DFT results

Within HSE06, triclinic Ac2AuIrO8 (P-1) is found to have a largest absolute integrated magnetization in any Ir atomic sphere of 0.59 Bohr magnetons and a largest absolute integrated magnetization in any O atomic sphere of 0.22 Bohr magnetons.